{"compound": "Li4V3OF11", "space_group": "P1", "system": "temperature: 300", "method": "Boltzmann equation in the hybrid HSE06", "remark": "without scattering by spins, k-mesh untested", "κl,avg (HSE06, T = 300 K) [W/mK]": 1.96, "HSE06-BTE phonon thermal conductivity at 300 K, minimised over all directions [W/mK]": 1.62, "lattice thermal conductivity anisotropy ratio κ_max/κ_min at 300 K (BTE, HSE06)": 1.36}
{"compound": "Ag2CdSnTe3S", "space_group": "P1, no. 1", "system": "temperature: 300", "method": "Boltzmann equation in the hybrid HSE06", "κl,avg (HSE06, T = 300 K) [W/mK]": 1, "HSE06-BTE phonon thermal conductivity at 300 K, minimised over all directions [W/mK]": 0.93, "lattice thermal conductivity anisotropy ratio κ_max/κ_min at 300 K (BTE, HSE06)": 1.19, "HSE06 mean relative line width of the phonon modes at 300 K from the Peierls-Boltzmann equation [%]": 5.62, "wave-like tunneling fraction of κL at 300 K from the Boltzmann transport equation with HSE06 [%]": 7.44}
{"compound": "ScB3O6", "space_group": "Ibam, no. 72", "system": "temperature: 300", "method": "Boltzmann equation in the hybrid HSE06", "κl,avg (HSE06, T = 300 K) [W/mK]": 6.34, "HSE06-BTE phonon thermal conductivity at 300 K, minimised over all directions [W/mK]": 4.83, "lattice thermal conductivity anisotropy ratio κ_max/κ_min at 300 K (BTE, HSE06)": 1.91, "HSE06 mean relative line width of the phonon modes at 300 K from the Peierls-Boltzmann equation [%]": 2.27, "wave-like tunneling fraction of κL at 300 K from the Boltzmann transport equation with HSE06 [%]": 9.71}
{"compound": "ZnAlSbTe", "space_group": "Pmn21", "system": "temperature: 300", "method": "Boltzmann equation in the hybrid HSE06", "κl,avg (HSE06, T = 300 K) [W/mK]": 14.01, "HSE06-BTE phonon thermal conductivity at 300 K, minimised over all directions [W/mK]": 13.43, "lattice thermal conductivity anisotropy ratio κ_max/κ_min at 300 K (BTE, HSE06)": 1.12, "HSE06 mean relative line width of the phonon modes at 300 K from the Peierls-Boltzmann equation [%]": 0.73, "wave-like tunneling fraction of κL at 300 K from the Boltzmann transport equation with HSE06 [%]": 0.33}
{"compound": "InSiS3", "space_group": "R-3, no. 148", "system": "temperature: 300", "method": "Boltzmann equation in the hybrid HSE06+D3", "remark": "relaxed again to a c axis 7% shorter than its try's", "κl,avg (HSE06, T = 300 K) [W/mK]": 5.29, "HSE06-BTE phonon thermal conductivity at 300 K, minimised over all directions [W/mK]": 2.74, "lattice thermal conductivity anisotropy ratio κ_max/κ_min at 300 K (BTE, HSE06)": 2.40, "HSE06 mean relative line width of the phonon modes at 300 K from the Peierls-Boltzmann equation [%]": 1.83, "wave-like tunneling fraction of κL at 300 K from the Boltzmann transport equation with HSE06 [%]": 3.18}
{"compound": "InCrTeO6", "space_group": "P321, no. 150", "system": "temperature: 300", "method": "Boltzmann equation in the hybrid HSE06", "remark": "without scattering by spins", "κl,avg (HSE06, T = 300 K) [W/mK]": 13.57, "HSE06-BTE phonon thermal conductivity at 300 K, minimised over all directions [W/mK]": 13.40, "lattice thermal conductivity anisotropy ratio κ_max/κ_min at 300 K (BTE, HSE06)": 1.02}
{"compound": "ordered Sc3.5In1.5N", "space_group": "I4/mmm, no. 139", "system": "temperature: 300", "method": "Boltzmann equation in the hybrid HSE06", "remark": "without scattering by electrons; metallic, and in good metals electrons carry most of the heat; the lattice part leaves out scattering by electrons, so may be too high", "κl,avg (HSE06, T = 300 K) [W/mK]": 9.2, "HSE06-BTE phonon thermal conductivity at 300 K, minimised over all directions [W/mK]": 2.97, "lattice thermal conductivity anisotropy ratio κ_max/κ_min at 300 K (BTE, HSE06)": 4.16}
{"compound": "zinc-blende ZnTe", "system": "temperature: 300", "method": "Boltzmann equation in the hybrid HSE06", "κl,avg (HSE06, T = 300 K) [W/mK]": 17.29, "HSE06-BTE phonon thermal conductivity at 300 K, minimised over all directions [W/mK]": 17.29, "lattice thermal conductivity anisotropy ratio κ_max/κ_min at 300 K (BTE, HSE06)": 1.00, "HSE06 mean relative line width of the phonon modes at 300 K from the Peierls-Boltzmann equation [%]": 0.99, "wave-like tunneling fraction of κL at 300 K from the Boltzmann transport equation with HSE06 [%]": 0.67, "experimental value": "thermal conductivity = 0.18 W/(cm K) (cubic, 300 K)"}